[HSE06] KNaI2Cl4 in P-1, no. 2 (remark: doubtful: it includes the strain energy of another functional's geometry): ΔE_mix vs. C2/c KICl2 and C2/c NaICl2 = 2.879 meV atom⁻¹